Relaxed structures from a DFT study of S on N's site next to S on N's site in AlN (P63mc)

They can include metastable forms and reference structures, such as a clean host or a free molecule. Learned potentials proposed many of the starting structures, and made any amorphous part.

A periodic cell (Al150N148S2, charge +1, net moment 1 μB), relaxed in HSE06:
300
Lattice="15.5237 0 0 -7.7618 13.4439 0 0 0 14.9044" pbc="T T T"
Al -0.005 1.789 -0.001
Al 3.1 1.779 -0.001
Al 6.212 1.781 0.001
Al 9.316 1.791 0.004
Al 12.417 1.793 0.001
Al -1.559 4.482 0.002
Al 7.768 4.477 0.002
Al 10.868 4.48 0.004
Al -3.106 7.172 0
Al 9.325 7.173 0.001
Al 7.771 9.87 -0.001
Al -0.003 12.548 0
Al 3.101 12.553 0.002
Al 6.21 12.554 -0.001
N 4.653 4.442 1.834
N 3.058 7.197 1.824
N 6.242 7.193 1.834
N -0.003 1.787 1.894
N 3.103 1.782 1.895
N 6.209 1.786 1.899
N 9.313 1.794 1.9
N 12.416 1.794 1.897
N -1.554 4.486 1.899
N 1.551 4.45 1.854
N 7.757 4.484 1.904
N 10.864 4.481 1.9
N -3.107 7.174 1.895
N -0.024 7.181 1.854
N 9.319 7.173 1.899
N -4.661 9.862 1.894
N -1.575 9.872 1.872
N 1.531 9.874 1.854
N 4.684 9.875 1.854
N 7.77 9.866 1.895
N -6.209 12.547 1.892
N -3.109 12.549 1.894
N -0.005 12.547 1.895
N 3.1 12.546 1.899
N 6.212 12.553 1.894
Al 4.652 6.277 2.097
Al 1.507 6.244 2.386
Al -0.024 8.976 2.444
Al 3.108 9.017 2.387
Al 1.546 0.891 2.476
Al 4.655 0.89 2.48
Al 7.765 0.89 2.478
Al 10.865 0.896 2.484
Al 13.967 0.898 2.48
Al -0.007 3.578 2.476
Al 3.098 3.571 2.464
Al 6.208 3.576 2.471
Al 9.315 3.584 2.486
Al 12.419 3.586 2.484
Al -1.554 6.282 2.489
Al 7.769 6.279 2.471
Al 10.873 6.274 2.478
Al -3.109 8.967 2.478
Al 6.218 8.975 2.464
Al 9.318 8.967 2.48
Al 1.544 11.648 2.489
Al -4.659 11.652 2.479
Al -1.558 11.653 2.478
Al 4.66 11.66 2.476
Al 7.763 11.659 2.476
N 1.435 6.173 4.252
S 4.592 6.311 4.344
N -0.07 9.003 4.324
N 3.133 9.115 4.252
N 1.538 0.882 4.376
N 4.654 0.892 4.384
N 7.775 0.883 4.374
N 10.866 0.896 4.381
N 13.965 0.9 4.375
N 3.084 3.529 4.38
N 6.23 3.543 4.381
N -0.015 3.562 4.376
N 9.315 3.585 4.385
N 12.419 3.586 4.381
N -1.554 6.287 4.387
N 7.809 6.276 4.381
N 10.885 6.268 4.374
N -3.123 8.967 4.377
N 6.248 9.008 4.38
N 9.316 8.967 4.384
N 1.54 11.645 4.387
N -4.661 11.654 4.379
N -1.566 11.665 4.377
N 4.669 11.675 4.376
N 7.767 11.67 4.376
Al 2.642 7.437 4.783
Al 1.532 4.452 4.947
Al 4.672 9.891 4.947
Al 3.082 1.744 4.969
Al 6.232 1.744 4.962
Al -0.011 1.781 4.96
Al 9.318 1.788 4.964
Al 12.417 1.793 4.962
Al -1.552 4.491 4.959
Al 7.77 4.476 4.973
Al 10.872 4.48 4.964
Al -3.098 7.176 4.96
Al 0.009 7.22 4.975
Al 9.367 7.175 4.962
Al 1.514 9.826 4.975
Al -4.657 9.866 4.967
Al -1.581 9.875 4.954
Al 7.792 9.903 4.969
Al -6.208 12.547 4.966
Al -3.111 12.544 4.967
Al -0.002 12.538 4.96
Al 3.096 12.542 4.959
Al 6.214 12.563 4.96
Al 4.655 4.217 5.061
Al 6.437 7.304 5.061
N -0.004 1.771 6.86
N 3.102 1.784 6.871
N 6.218 1.765 6.861
N 9.313 1.792 6.865
N 12.42 1.792 6.862
N 1.525 4.434 6.865
N 4.696 4.391 6.919
N -1.56 4.475 6.867
N 7.766 4.479 6.879
N 10.867 4.482 6.865
N -3.125 7.177 6.861
N -0.075 7.158 6.896
S 3.131 7.155 6.917
N 6.308 7.181 6.919
N 9.342 7.177 6.861
N -4.656 9.864 6.865
N -1.554 9.86 6.86
N 1.525 9.929 6.896
N 4.684 9.906 6.865
N 7.768 9.865 6.871
N -6.205 12.545 6.864
N -3.109 12.544 6.865
N -0.017 12.562 6.861
N 3.106 12.557 6.867
N 6.226 12.562 6.86
Al 10.869 0.904 7.45
Al -0.033 3.539 7.449
Al 12.413 3.579 7.45
Al -3.106 8.966 7.448
Al -1.556 11.65 7.448
Al 4.68 11.703 7.449
Al 1.548 0.885 7.454
Al 4.657 0.884 7.454
Al 7.768 0.889 7.455
Al 13.968 0.898 7.452
Al 6.261 3.515 7.49
Al 3.086 3.56 7.493
Al 9.329 3.577 7.455
Al -1.615 6.265 7.459
Al 7.848 6.264 7.49
Al 10.876 6.271 7.455
Al -0.004 8.965 7.459
Al 6.222 8.991 7.493
Al 9.325 8.969 7.454
Al -4.657 11.651 7.453
Al 1.528 11.71 7.459
Al 7.769 11.66 7.454
Al 1.291 6.129 7.571
Al 4.942 6.109 7.578
Al 3.099 9.261 7.571
N 1.55 0.894 9.349
N 4.659 0.895 9.35
N 10.868 0.9 9.347
N 13.969 0.897 9.348
N -0.006 3.577 9.348
N 12.416 3.582 9.347
N -3.106 8.962 9.347
N 9.316 8.961 9.35
N -4.658 11.652 9.349
N -1.552 11.653 9.347
N 4.661 11.66 9.348
N 7.762 11.654 9.349
N 7.765 0.897 9.351
N 3.103 3.582 9.379
N 6.222 3.572 9.375
N 9.319 3.582 9.351
N 4.705 6.246 9.417
N -1.567 6.267 9.358
N 1.521 6.251 9.412
N 7.779 6.269 9.375
N 10.867 6.27 9.351
N -0.001 8.963 9.359
N 3.109 9.001 9.412
N 6.211 8.965 9.379
N 1.55 11.667 9.358
Al -0.004 1.784 9.94
Al 3.104 1.775 9.943
Al 9.318 1.791 9.941
Al 12.418 1.793 9.938
Al -1.561 4.475 9.939
Al 10.87 4.479 9.941
Al -3.112 7.172 9.942
Al 3.11 7.167 9.933
Al -4.655 9.861 9.936
Al -1.56 9.863 9.934
Al 7.776 9.868 9.943
Al -6.208 12.546 9.938
Al -3.106 12.544 9.936
Al -0.006 12.553 9.942
Al 3.106 12.558 9.939
Al 6.214 12.555 9.94
Al 6.214 1.774 9.951
Al 4.667 4.448 9.988
Al 1.539 4.451 9.976
Al 7.778 4.472 9.955
Al -0.032 7.179 9.965
Al 6.243 7.178 9.988
Al 9.332 7.175 9.951
Al 1.528 9.882 9.965
Al 4.677 9.885 9.976
N -0.001 1.788 11.832
N 3.104 1.78 11.832
N 6.21 1.784 11.84
N 9.314 1.792 11.836
N 12.418 1.793 11.834
N -1.556 4.478 11.832
N 7.769 4.477 11.842
N 10.867 4.481 11.836
N -3.11 7.172 11.833
N -0.014 7.175 11.845
N 3.108 7.168 11.835
N 9.322 7.174 11.84
N -4.658 9.861 11.83
N -1.56 9.863 11.828
N 1.541 9.868 11.845
N 7.772 9.865 11.832
N -6.209 12.547 11.832
N -3.107 12.547 11.83
N -0.004 12.551 11.833
N 3.106 12.553 11.832
N 6.212 12.551 11.832
N 1.546 4.467 11.852
N 4.66 4.471 11.871
N 6.219 7.172 11.871
N 4.666 9.872 11.852
Al 1.549 0.891 12.421
Al 4.657 0.889 12.424
Al 7.765 0.894 12.427
Al 10.867 0.899 12.425
Al 13.969 0.897 12.422
Al -0.015 3.575 12.426
Al 3.097 3.564 12.42
Al 6.225 3.571 12.425
Al 9.321 3.581 12.429
Al 12.417 3.583 12.424
Al -1.566 6.269 12.42
Al 1.539 6.269 12.403
Al 4.659 6.272 12.432
Al 7.782 6.267 12.425
Al 10.87 6.272 12.427
Al -3.109 8.964 12.418
Al -0.014 8.97 12.419
Al 3.102 8.976 12.403
Al 6.223 8.979 12.42
Al 9.32 8.966 12.424
Al -4.657 11.651 12.419
Al -1.556 11.654 12.418
Al 1.55 11.665 12.42
Al 4.658 11.669 12.426
Al 7.764 11.657 12.421
N 1.548 0.894 14.316
N 4.657 0.895 14.318
N 7.764 0.896 14.321
N 10.866 0.899 14.319
N 13.968 0.898 14.316
N -0.015 3.577 14.313
N 3.095 3.565 14.3
N 6.226 3.572 14.312
N 9.317 3.583 14.323
N 12.416 3.584 14.319
N -1.566 6.268 14.308
N 1.532 6.265 14.294
N 7.781 6.266 14.312
N 10.868 6.272 14.321
N -3.111 8.962 14.31
N -0.012 8.969 14.303
N 3.102 8.984 14.294
N 6.222 8.981 14.3
N 9.315 8.964 14.318
N -4.658 11.652 14.314
N -1.555 11.657 14.31
N 1.55 11.666 14.308
N 4.656 11.668 14.313
N 7.762 11.657 14.316
N 4.656 6.274 14.356
Al 4.656 4.433 14.847
Al 3.061 7.195 14.837
Al 6.25 7.195 14.847
Al 1.543 4.464 14.871
Al -0.023 7.176 14.875
Al -4.656 9.861 14.903
Al -1.565 9.866 14.89
Al 1.536 9.876 14.875
Al 4.668 9.875 14.871
Al -6.209 12.547 14.901
Al -3.106 12.546 14.903

A periodic cell (Al150N148S2), relaxed in HSE06:
300
Lattice="15.5237 0 0 -7.7618 13.4439 0 0 0 14.9044" pbc="T T T"
Al -1.555 4.48 0.002
Al 7.764 4.481 0
Al 10.871 4.483 0.006
Al -3.108 7.17 0.007
Al -0.006 7.16 0
Al 9.315 7.171 0.008
Al -4.66 9.859 0.009
Al -1.561 9.856 -0.001
Al 7.764 9.864 0
Al -6.209 12.548 0.002
Al -3.116 12.549 0
N 4.652 9.774 1.748
N 3.095 12.595 1.716
N 0.032 1.815 1.842
N 12.424 1.792 1.849
N 1.559 9.83 1.839
N -0.032 12.562 1.838
N 6.246 12.582 1.773
N 3.109 1.793 1.892
N 6.202 1.795 1.89
N 9.292 1.801 1.852
N -1.555 4.475 1.898
N 1.557 4.48 1.889
N 4.657 4.475 1.891
N 7.762 4.479 1.893
N 10.872 4.476 1.905
N -3.107 7.172 1.902
N -0.003 7.164 1.898
N 3.102 7.15 1.886
N 6.214 7.157 1.891
N 9.313 7.175 1.904
N -4.663 9.86 1.905
N -1.551 9.86 1.902
N 7.744 9.876 1.907
N -6.222 12.55 1.9
N -3.115 12.548 1.898
Al 4.664 11.634 1.951
Al 1.561 11.664 2.152
Al 10.858 0.916 2.434
Al 14.001 0.921 2.421
Al 1.551 0.903 2.477
Al 4.654 0.898 2.481
Al 7.758 0.906 2.467
Al 0.003 3.585 2.476
Al 3.105 3.582 2.479
Al 6.211 3.586 2.476
Al 9.316 3.581 2.482
Al 12.422 3.56 2.51
Al -1.561 6.263 2.484
Al 1.548 6.262 2.476
Al 4.661 6.263 2.474
Al 7.767 6.267 2.481
Al 10.866 6.269 2.49
Al 3.115 8.943 2.452
Al -3.111 8.962 2.488
Al 0.001 8.956 2.474
Al 6.2 8.953 2.468
Al 9.3 8.972 2.492
Al -4.675 11.655 2.485
Al -1.563 11.656 2.475
Al 7.729 11.681 2.517
S 4.676 11.45 4.142
N 10.799 1.038 4.282
N 14.114 1.018 4.266
N 1.586 0.907 4.378
N 4.656 0.898 4.383
N 7.713 0.94 4.376
N 0.02 3.619 4.375
N 3.11 3.585 4.38
N 6.207 3.598 4.376
N 9.302 3.606 4.38
N 12.431 3.555 4.406
N 1.535 6.248 4.378
N 4.67 6.246 4.38
N -1.57 6.261 4.379
N 7.782 6.254 4.377
N 10.866 6.271 4.385
N 3.088 8.826 4.375
N -0.019 8.925 4.381
N 6.238 8.877 4.382
N -3.111 8.964 4.386
N 9.296 8.975 4.388
N -4.683 11.651 4.381
N -1.605 11.654 4.38
S 1.658 11.728 4.401
N 7.721 11.708 4.422
Al 12.481 1.685 5.026
Al 0.059 1.841 4.952
Al 3.113 1.796 4.97
Al 6.181 1.828 4.97
Al 9.292 1.823 4.959
Al -1.56 4.463 4.969
Al 1.556 4.472 4.971
Al 4.66 4.466 4.969
Al 7.768 4.479 4.969
Al 10.882 4.461 4.967
Al -0.027 7.126 4.966
Al 3.096 7.064 4.974
Al 6.245 7.108 4.971
Al -3.112 7.166 4.967
Al 9.316 7.174 4.964
Al -4.671 9.861 4.966
Al -1.562 9.857 4.973
Al 7.736 9.897 4.974
Al -6.231 12.559 4.972
Al -3.156 12.551 4.967
Al 4.656 9.523 5.081
Al 1.557 9.616 5.063
Al -0.216 12.673 5.058
Al 6.17 12.808 5.127
Al 3.532 12.987 5.266
N 0.002 1.798 6.863
N 3.108 1.795 6.868
N 6.207 1.798 6.87
N 9.318 1.795 6.875
N -1.541 4.502 6.871
N 1.557 4.479 6.869
N 4.658 4.476 6.866
N 7.76 4.48 6.868
N 10.862 4.5 6.87
N -3.104 7.176 6.867
N 0.001 7.169 6.865
N 3.106 7.155 6.875
N 6.212 7.159 6.872
N 9.312 7.173 6.863
N 1.55 9.821 6.918
N 4.655 9.825 6.919
N -4.657 9.861 6.866
N -1.552 9.861 6.872
N 7.762 9.854 6.879
N -6.192 12.551 6.875
N -3.109 12.55 6.866
N -0.04 12.562 6.913
N 12.428 1.872 6.979
N 6.279 12.543 7.009
N 3.085 12.563 7.039
Al 10.863 6.283 7.45
Al 9.318 8.959 7.448
Al 1.551 0.898 7.452
Al 4.655 0.898 7.455
Al 7.763 0.919 7.479
Al 10.885 0.95 7.539
Al 13.961 0.92 7.499
Al -0.003 3.588 7.453
Al 3.106 3.583 7.455
Al 6.211 3.588 7.457
Al 9.321 3.595 7.451
Al 12.423 3.641 7.481
Al -1.554 6.28 7.455
Al 1.546 6.264 7.459
Al 4.663 6.261 7.46
Al 7.771 6.269 7.456
Al -0.022 8.946 7.482
Al 3.103 8.934 7.516
Al 6.235 8.947 7.486
Al -3.112 8.962 7.453
Al -1.58 11.645 7.483
Al 1.53 11.647 7.476
Al 7.807 11.637 7.492
Al -4.655 11.652 7.455
Al 4.684 11.663 7.496
N 1.558 0.899 9.35
N 4.658 0.896 9.35
N 9.315 3.596 9.349
N 10.865 6.285 9.349
N 9.322 8.958 9.347
N 7.759 0.904 9.367
N 10.863 0.917 9.416
N 13.981 0.91 9.392
N 0.001 3.593 9.351
N 3.107 3.586 9.35
N 6.21 3.587 9.351
N 12.42 3.627 9.379
N -1.552 6.285 9.351
N 1.549 6.273 9.351
N 4.659 6.268 9.351
N 7.767 6.274 9.35
N -3.108 8.964 9.35
N -0.012 8.956 9.367
N 3.104 8.952 9.392
N 6.219 8.953 9.372
N -4.65 11.649 9.351
N -1.563 11.648 9.368
N 1.532 11.641 9.378
N 4.666 11.638 9.392
N 7.79 11.638 9.389
Al 0.013 1.803 9.94
Al 3.107 1.794 9.935
Al 6.202 1.798 9.939
Al 9.304 1.813 9.95
Al 12.43 1.827 9.936
Al -1.546 4.497 9.944
Al 1.554 4.479 9.935
Al 4.658 4.477 9.939
Al 7.763 4.484 9.936
Al 10.863 4.499 9.944
Al 3.105 7.15 9.943
Al -3.107 7.173 9.94
Al -0.003 7.164 9.945
Al 6.214 7.157 9.94
Al 9.317 7.173 9.94
Al -4.657 9.859 9.939
Al -1.564 9.855 9.947
Al 1.538 9.853 9.947
Al 7.779 9.85 9.945
Al 3.101 12.545 9.93
Al 6.228 12.548 9.932
Al -6.193 12.552 9.942
Al -3.112 12.551 9.944
Al -0.013 12.551 9.943
Al 4.667 9.85 9.955
N 0.018 1.804 11.83
N 3.109 1.796 11.829
N 6.2 1.798 11.83
N 9.299 1.81 11.832
N 12.426 1.814 11.823
N -1.546 4.492 11.836
N 1.557 4.482 11.829
N 4.658 4.478 11.833
N 7.759 4.484 11.831
N 10.861 4.493 11.837
N 3.105 7.15 11.828
N -3.106 7.172 11.838
N -0.001 7.165 11.837
N 6.212 7.155 11.829
N 9.315 7.172 11.837
N 7.774 9.849 11.83
N -4.657 9.86 11.838
N -1.561 9.856 11.838
N 1.54 9.85 11.836
N 3.102 12.544 11.848
N 6.219 12.549 11.839
N -6.195 12.554 11.83
N -3.111 12.551 11.836
N -0.013 12.552 11.838
N 4.663 9.847 11.851
Al 1.561 0.898 12.415
Al 4.654 0.899 12.421
Al 7.753 0.908 12.404
Al 10.867 0.924 12.369
Al 13.979 0.916 12.383
Al 0.003 3.594 12.415
Al 3.106 3.584 12.417
Al 6.21 3.587 12.419
Al 9.313 3.599 12.421
Al 12.42 3.602 12.413
Al -1.556 6.275 12.428
Al 1.55 6.266 12.421
Al 4.66 6.266 12.419
Al 7.766 6.271 12.423
Al 10.865 6.278 12.429
Al 3.095 8.941 12.383
Al 6.232 8.945 12.399
Al -3.111 8.961 12.428
Al -0.015 8.953 12.415
Al 9.319 8.96 12.43
Al -1.567 11.649 12.413
Al 1.536 11.645 12.395
Al 4.669 11.649 12.4
Al 7.782 11.645 12.392
Al -4.657 11.651 12.427
N 1.562 0.893 14.305
N 4.656 0.896 14.316
N 7.752 0.907 14.291
N 10.862 0.937 14.251
N 13.981 0.925 14.268
N 0.001 3.6 14.303
N 3.105 3.584 14.313
N 6.21 3.587 14.314
N 9.315 3.6 14.31
N 12.419 3.601 14.304
N -1.558 6.275 14.323
N 1.547 6.269 14.315
N 4.661 6.269 14.313
N 7.768 6.27 14.317
N 10.866 6.277 14.325
N 3.087 8.929 14.262
N 6.242 8.938 14.281
N -3.11 8.962 14.325
N -0.019 8.95 14.307
N 9.316 8.962 14.327
N -4.659 11.649 14.322
N -1.574 11.644 14.305
N 1.526 11.64 14.302
N 4.671 11.64 14.327
N 7.789 11.641 14.278
Al 1.547 9.82 14.842
Al 4.661 9.783 14.785
Al -0.041 12.565 14.847
Al 3.085 12.595 14.753
Al 6.269 12.582 14.805
Al 0.015 1.808 14.871
Al 3.104 1.793 14.902
Al 6.204 1.798 14.899
Al 9.305 1.808 14.872
Al 12.423 1.807 14.868
Al 1.552 4.478 14.901
Al 4.657 4.477 14.9
Al 3.102 7.151 14.893
Al 6.218 7.158 14.899

A periodic cell (Al150N148S2, charge -1, net moment 1 μB), relaxed in HSE06:
300
Lattice="15.5237 0 0 -7.7618 13.4439 0 0 0 14.9044" pbc="T T T"
Al -0.004 1.787 0.006
Al 3.1 1.779 -0.001
Al 9.318 1.791 0
Al 12.419 1.793 0.006
Al -1.559 4.481 0.006
Al 10.868 4.487 0.007
Al -3.11 7.172 0.007
Al -0.014 7.173 -0.001
Al -1.554 9.861 0.003
Al -6.211 12.543 0.007
Al -3.104 12.546 0.003
Al -0.001 12.547 -0.001
Al 6.215 12.547 0.007
Al 3.105 12.552 0
N 4.658 4.441 1.82
N 7.763 4.445 1.83
N 3.071 7.191 1.82
N 6.248 7.193 1.791
N 9.328 7.183 1.844
N -4.618 9.882 1.845
N 4.626 9.879 1.83
N 7.78 9.865 1.844
N -0.002 1.786 1.897
N 3.102 1.781 1.893
N 6.21 1.777 1.888
N 9.317 1.788 1.892
N 12.421 1.794 1.901
N -1.559 4.483 1.897
N 1.55 4.48 1.893
N 10.863 4.492 1.903
N -3.112 7.175 1.902
N -0.011 7.173 1.893
N -1.546 9.863 1.896
N 1.539 9.868 1.888
N -6.209 12.54 1.902
N 0 12.548 1.892
N 6.217 12.539 1.903
N -3.098 12.552 1.896
N 3.102 12.553 1.892
Al 4.664 6.278 2.121
Al 7.79 6.243 2.392
Al 6.196 9.003 2.392
Al 9.352 8.985 2.431
Al 1.548 0.885 2.487
Al 4.656 0.894 2.487
Al 7.766 0.893 2.479
Al 10.868 0.898 2.483
Al 13.972 0.887 2.49
Al -0.01 3.58 2.477
Al 3.104 3.576 2.464
Al 6.219 3.573 2.452
Al 9.313 3.584 2.479
Al 12.411 3.59 2.49
Al -1.565 6.276 2.487
Al 1.544 6.278 2.464
Al 10.846 6.294 2.516
Al -3.102 8.97 2.484
Al -0.003 8.964 2.487
Al 3.099 8.977 2.452
Al 7.769 11.624 2.516
Al -4.65 11.651 2.484
Al -1.551 11.653 2.485
Al 1.552 11.657 2.479
Al 4.655 11.651 2.479
N 7.854 6.127 4.227
N 6.128 9.116 4.228
S 4.744 6.324 4.346
N 9.477 9.057 4.269
N 1.538 0.88 4.382
N 4.657 0.9 4.39
N 7.777 0.88 4.376
N 10.87 0.899 4.377
N 13.968 0.885 4.384
N 3.079 3.543 4.361
N 6.236 3.511 4.353
N -0.021 3.573 4.363
N 9.331 3.553 4.376
N 12.407 3.588 4.384
N -1.574 6.27 4.382
N 1.503 6.273 4.361
N 10.838 6.308 4.408
N -3.061 8.972 4.381
N 0.003 8.961 4.39
N 3.053 9.023 4.353
N 7.777 11.61 4.408
N -4.627 11.685 4.381
N -1.544 11.656 4.385
N 1.546 11.673 4.376
N 4.638 11.682 4.376
Al 7.775 4.447 4.939
Al 6.748 7.481 4.874
Al 4.634 9.888 4.939
Al 6.232 1.748 4.973
Al -0.009 1.783 4.965
Al 3.078 1.76 4.984
Al 9.325 1.783 4.964
Al 12.419 1.793 4.963
Al 4.67 4.221 5.035
Al -1.565 4.479 4.965
Al 1.528 4.468 4.952
Al 10.85 4.511 4.963
Al -3.128 7.179 4.968
Al -0.041 7.163 4.984
Al 2.885 7.312 5.035
Al 9.205 7.304 5.006
Al 7.823 9.698 5.006
Al -4.595 9.895 4.955
Al -1.538 9.864 4.976
Al 1.525 9.901 4.973
Al -6.214 12.523 4.968
Al 0.002 12.549 4.971
Al 6.227 12.519 4.963
Al -3.094 12.558 4.976
Al 3.101 12.563 4.964
N 1.476 4.438 6.823
N -0.013 1.779 6.866
N 3.091 1.803 6.881
N 6.225 1.77 6.874
N 9.319 1.772 6.865
N 12.415 1.79 6.865
N 4.671 4.341 6.866
N 7.8 4.435 6.862
N -1.571 4.477 6.866
N 10.875 4.471 6.872
N -3.074 7.176 6.87
N 0.002 7.153 6.881
N 9.409 7.153 6.945
N 2.99 7.253 6.866
N -4.647 9.865 6.865
N -1.544 9.862 6.873
N 1.54 9.884 6.874
N 4.636 9.915 6.862
N 7.794 9.95 6.945
N -0.002 12.547 6.868
N -6.189 12.572 6.87
N -3.098 12.554 6.873
N 3.089 12.563 6.865
N 6.205 12.561 6.872
S 6.064 7.086 6.968
Al 9.345 3.549 7.449
Al -0.034 3.566 7.446
Al 4.641 11.696 7.449
Al 1.553 0.908 7.456
Al 4.648 0.907 7.455
Al 7.768 0.884 7.458
Al 10.869 0.898 7.454
Al 13.963 0.899 7.451
Al 3.049 3.622 7.512
Al 6.236 3.559 7.475
Al 12.417 3.577 7.451
Al 1.556 6.208 7.512
Al 7.984 6.159 7.545
Al -1.543 6.269 7.456
Al 10.935 6.26 7.468
Al 0.005 8.949 7.455
Al -3.1 8.964 7.451
Al 3.095 8.999 7.475
Al 9.313 8.962 7.46
Al 6.221 9.213 7.544
Al -4.654 11.655 7.451
Al -1.551 11.652 7.454
Al 1.545 11.663 7.458
Al 7.784 11.718 7.468
Al 4.199 6.01 7.638
N 1.545 0.895 9.356
N 4.657 0.891 9.355
N 7.766 0.893 9.354
N 10.869 0.898 9.352
N 13.967 0.902 9.352
N 3.087 3.544 9.419
N -0.007 3.581 9.351
N 6.211 3.58 9.374
N 9.322 3.575 9.352
N 12.422 3.578 9.352
N -1.558 6.269 9.356
N 1.508 6.279 9.419
N 7.799 6.251 9.408
N 10.893 6.26 9.371
N -3.101 8.962 9.352
N -0.005 8.965 9.355
N 3.101 8.966 9.374
N 6.208 9.006 9.408
N 9.323 8.968 9.368
N -4.655 11.655 9.352
N -1.55 11.653 9.351
N 1.551 11.657 9.354
N 4.652 11.664 9.352
N 7.763 11.682 9.371
N 4.625 6.255 9.479
Al -0.003 1.792 9.94
Al 6.208 1.78 9.938
Al 9.317 1.786 9.939
Al 12.42 1.793 9.94
Al -1.554 4.48 9.94
Al 10.876 4.474 9.941
Al -3.096 7.171 9.943
Al 6.209 7.17 9.922
Al 9.349 7.176 9.947
Al -4.649 9.864 9.934
Al -1.553 9.863 9.934
Al 1.541 9.864 9.938
Al 7.784 9.887 9.947
Al -3.102 12.545 9.934
Al -0.002 12.547 9.94
Al -6.205 12.556 9.943
Al 3.1 12.554 9.939
Al 6.207 12.56 9.941
Al 3.098 1.764 9.957
Al 1.544 4.476 9.956
Al 4.639 4.451 9.987
Al 7.771 4.457 9.963
Al -0.028 7.179 9.957
Al 3.069 7.17 9.987
Al 4.64 9.879 9.963
N -0.003 1.79 11.84
N 6.21 1.778 11.831
N 9.316 1.787 11.833
N 12.418 1.792 11.838
N -1.556 4.481 11.84
N 7.769 4.465 11.845
N 10.871 4.476 11.834
N -3.1 7.173 11.835
N 6.216 7.174 11.836
N 9.332 7.175 11.835
N -4.646 9.866 11.83
N -1.552 9.864 11.83
N 1.54 9.867 11.831
N 4.646 9.873 11.845
N 7.774 9.872 11.835
N -3.1 12.546 11.83
N -0.001 12.547 11.834
N -6.205 12.55 11.835
N 3.1 12.552 11.833
N 6.206 12.555 11.834
N 3.102 1.77 11.851
N 1.539 4.474 11.851
N 4.654 4.462 11.876
N -0.021 7.179 11.851
N 3.086 7.178 11.876
Al 1.547 0.889 12.431
Al 4.658 0.887 12.425
Al 7.764 0.892 12.42
Al 10.868 0.897 12.424
Al 13.969 0.897 12.427
Al -0.01 3.58 12.43
Al 3.087 3.565 12.417
Al 6.216 3.565 12.414
Al 9.327 3.576 12.421
Al 12.418 3.583 12.427
Al -1.561 6.273 12.431
Al 1.526 6.269 12.417
Al 4.656 6.273 12.404
Al 7.777 6.272 12.391
Al 10.877 6.27 12.415
Al -3.099 8.963 12.416
Al -0.008 8.969 12.425
Al 3.09 8.979 12.414
Al 6.215 8.977 12.391
Al 9.325 8.969 12.407
Al -4.654 11.657 12.416
Al -1.553 11.651 12.42
Al 1.55 11.656 12.42
Al 4.656 11.667 12.421
Al 7.764 11.663 12.415
N 1.546 0.891 14.324
N 4.658 0.892 14.318
N 7.767 0.893 14.314
N 10.869 0.898 14.317
N 13.969 0.896 14.322
N -0.01 3.58 14.325
N 3.085 3.568 14.307
N 6.218 3.562 14.293
N 9.331 3.576 14.306
N 12.417 3.583 14.322
N -1.561 6.271 14.324
N 1.528 6.265 14.307
N 4.654 6.272 14.327
N 7.782 6.264 14.278
N 10.878 6.269 14.303
N -3.094 8.959 14.306
N -0.003 8.966 14.318
N 3.089 8.982 14.293
N 6.211 8.986 14.278
N 9.327 8.97 14.293
N -4.655 11.663 14.306
N -1.552 11.652 14.316
N 1.552 11.658 14.314
N 4.657 11.67 14.306
N 7.763 11.664 14.303
Al 4.656 4.44 14.836
Al 3.068 7.19 14.836
Al 6.246 7.191 14.819
Al 6.213 1.78 14.901
Al 1.543 4.476 14.899
Al 7.77 4.466 14.86
Al 9.33 7.175 14.872
Al -4.642 9.868 14.878
Al 1.543 9.869 14.901
Al 4.647 9.874 14.86
Al 7.774 9.871 14.872
